| Crystal | Space group | Theory | Remark | Result | measured |
|---|---|---|---|---|---|
| Cs2PtH6 | Fm-3m | the RPA on formation and cohesion (on r2SCAN's orbitals) | - | RPA-calculated E_form -0.39 eV/atom | - |
| monoclinic La4O9Y2 | #12 | the RPA on formation and cohesion (on r2SCAN's orbitals) | - | RPA-calculated E_form -3.69 eV/atom | - |
| cubic Cu4MgY | #216 | the RPA on formation and cohesion (on r2SCAN's orbitals) | - | RPA-calculated E_form -0.23 eV/atom; RPA atomization energy per atom 3.34 eV/atom | - |
| triclinic C8HS | #1 | the RPA on formation and cohesion (on r2SCAN's orbitals) | - | RPA-calculated E_form 0.00 eV/atom; RPA atomization energy per atom 6.19 eV/atom | - |
| antiperovskite La3AlN | Pm-3m | the RPA on formation and cohesion (on r2SCAN's orbitals) | - | RPA-calculated E_form -0.77 eV/atom | - |
| Ni5Ga2P | Pbam | the RPA on formation and cohesion (on r2SCAN's orbitals) | - | RPA-calculated E_form -0.36 eV/atom; RPA atomization energy per atom 4.12 eV/atom | - |
| monoclinic O6TiZr2 | #15 | the RPA on formation and cohesion (on r2SCAN's orbitals) | from hcp Zr and hcp Ti | RPA-calculated E_form -3.46 eV/atom | - |
| BaSiF6 | R-3m | the RPA on formation and cohesion (on r2SCAN's orbitals) | - | RPA-calculated E_form -3.78 eV/atom; RPA atomization energy per atom 5.11 eV/atom | formation enthalpy -2894 kJ/mol (298 K) |
| orthorhombic O3ScSr2 | #71 | the RPA on formation and cohesion (on r2SCAN's orbitals) | - | RPA-calculated E_form -3.06 eV/atom; RPA atomization energy per atom 5.45 eV/atom | - |
| tetragonal PtSe | #131 | the RPA on formation and cohesion (on r2SCAN's orbitals) | - | RPA-calculated E_form -0.32 eV/atom; RPA atomization energy per atom 4.30 eV/atom | - |
| 3R-silver aluminum oxide | - | the RPA on formation and cohesion (on r2SCAN's orbitals) | - | RPA-calculated E_form -2.22 eV/atom; RPA atomization energy per atom 4.93 eV/atom | - |
| Ba2AlAtO6 | Fm-3m | the RPA on formation and cohesion (on r2SCAN's orbitals) | - | RPA-calculated E_form -2.29 eV/atom; RPA atomization energy per atom 4.57 eV/atom | - |